| Compound | Space group | System | Functional | Remark | Directionally averaged hole effective mass (harmonic mean) [m0] |
|---|---|---|---|---|---|
| CdMgSSe | Pmm2 | - | DFT-PBEsol | - | 0.391 |
| lutetium niobate (LuNbO$_{4}$) | P$\bar{4}$m2, no. 115 | under 16 GPa | DFT-PBEsol | doubtful | 1.409 |
| LuYAl2O6 | P4/mmm | at 1.5 GPa | LAK | - | 0.769 |
| silicon nitride (Si$_{3}$N$_{4}$) | P31c, no. 159 | with the lattice vectors of Ge$_{3}$N$_{4}$ | RPBE | - | 1.473 |
| YbBaPI | R3m, no. 160 | - | DFT-PBE | doubtful | 0.704 |
| SnZn2O3 | Cm | - | DFT-PBEsol | doubtful | 4.364 |
| TiZrMg$_{2}$O$_{6}$ | P4/mmm, no. 123 | - | LDA (VWN) | doubtful | 1.593 |
| BaNCTeCl | P2$_{1}$/m, no. 11 | +2.4% (100) biaxial strain | DFT-PBE | doubtful | 1.785 |